{"compound": "Ir_Pd in free-standing monolayer penta-PdS₂", "method": "r²SCAN+rVV10", "remark": "such values missed their lab check", "transition level above valence band (+1/0) [eV]": -0.34, "transition level below conduction band (+1/0) [eV]": 1.77, "transition level relative to the vacuum level (+1/0) [eV]": -6.09, "transition level above valence band (0/-1) [eV]": 1.14, "transition level below conduction band (0/-1) [eV]": 0.29, "transition level relative to the vacuum level (0/-1) [eV]": -4.61}
{"compound": "β-Si3N4", "space_group": "P63/m", "system": "La on Si's site", "method": "G₀W₀@r²SCAN + r²SCAN relaxation energies", "remark": "less sure for a partly filled d or f shell; the host's gap may be too narrow; not converged with the cell's size; not checked against measurements", "transition level above valence band (0/-1) [eV]": 2.19}
{"compound": "sinoite (disilicon dinitride oxide)", "system": "Pd interstitial", "method": "G₀W₀@r²SCAN + r²SCAN relaxation energies", "remark": "a lower state may be missing; less sure for a partly filled d or f shell; an unsure finite-size correction; the host's gap may be too narrow; not converged with the cell's size; not checked against measurements", "transition level above valence band (+2/+1) [eV]": 0.94}
{"compound": "interstitial chromium within the layer of free-standing single-layer 2H-WS₂", "method": "rev-vdW-DF2", "remark": "the same atoms are lower as another defect; its spin or shape changed in this method; such values missed their lab check", "transition level above valence band (+1/0) [eV]": 0.05, "transition level below conduction band (+1/0) [eV]": 1.82, "transition level relative to the vacuum level (+1/0) [eV]": -5.88, "transition level above valence band (0/-1) [eV]": 1.78, "transition level below conduction band (0/-1) [eV]": 0.08, "transition level relative to the vacuum level (0/-1) [eV]": -4.15}
{"compound": "4H-SiC", "space_group": "P63mc", "system": "Co on Si's site, on the hexagonal site of Si, net spin 0 μB at charge +1 and 1 μB at charge 0", "method": "hybrid DFT (HSE06)", "transition level above valence band (+1/0) [eV]": 0.83, "transition level below conduction band (+1/0) [eV]": 2.31}
{"compound": "InAs (indium arsenide)", "system": "Sn at the As position", "measured": "InAs (F-43m): defect level above the valence band 0.01 eV (for Sn, acceptor), defect level above the valence band 10 meV (for Sn, acceptor, As site)", "method": "hybrid DFT (HSE06)", "remark": "spin-orbit coupling matters here, and is left out; a charge may not be stable; this method missed its lab check", "transition level above valence band (+1/0) [eV]": 0.08, "transition level below conduction band (+1/0) [eV]": 0.34, "transition level above valence band (0/-1) [eV]": 0.37, "transition level below conduction band (0/-1) [eV]": 0.06}
{"compound": "alpha-gallium(III) oxide", "system": "K interstitial", "method": "DD-RSH-CAM + a hydrogenic model with r²SCAN's band mass", "remark": "a lower state may be missing; the host's gap may be too wide; this method missed its lab check", "transition level above valence band (+1/0) [eV]": 5.89, "transition level below conduction band (+1/0) [eV]": 0.02}
{"compound": "ZnInGaO₄ (indium gallium zinc oxide)", "space_group": "R3m", "system": "Au at the Zn position", "method": "DD-RSH-CAM", "remark": "spin-orbit coupling matters here, and is left out; less sure for a partly filled d or f shell; the host's gap may be too wide; this method missed its lab check", "transition level above valence band (+2/+1) [eV]": 1.45, "transition level below conduction band (+2/+1) [eV]": 3.02, "transition level above valence band (+1/0) [eV]": 2.79, "transition level below conduction band (+1/0) [eV]": 1.68, "transition level above valence band (0/-1) [eV]": 3.49, "transition level below conduction band (0/-1) [eV]": 0.98}